{"compound": "ZnPtSc", "space_group": "I4mm, No. 107", "method": "AM05", "near-Fermi-level density of states (DOS, window half-width ≈ 0.2 eV) [states/eV per atom]": 0.371, "average electron speed at the Fermi level [10⁵ m/s]": 4.766}
{"compound": "TiTaGe", "space_group": "I4/mmm", "method": "PBEsol", "bulk modulus [GPa]": 158}
{"compound": "Cu₃Au₂", "space_group": "I4/mmm, No. 139", "system": "under 3 GPa", "method": "PET-OMat-S (machine-learned potential)", "remark": "without LO-TO splitting", "maximum zone-center phonon frequency (no LO-TO splitting) [1/cm]": 205}
{"compound": "InNiPdZn", "space_group": "F4̄3m, No. 216", "method": "HSE06", "single-crystal elastic constant C44 [GPa]": 58.98, "Poisson's ratio from the Hill-averaged bulk and shear moduli": 0.424}